First-principles data

IrBaO2 (Cmcm) was studied in mBEEF (remark: doubtful: it includes the strain energy of another functional's geometry), where its ΔEf equals -1.70 eV per atom.